I4/mmm Ba2ZrS4(001) on R-3c Al2O3(01-12) by r2SCAN+rVV10 => work per unit area to separate the interface into two free surfaces 1.10 J m-2, d_min (film–substrate) 2.48 Å, interface dipole -1.14 eV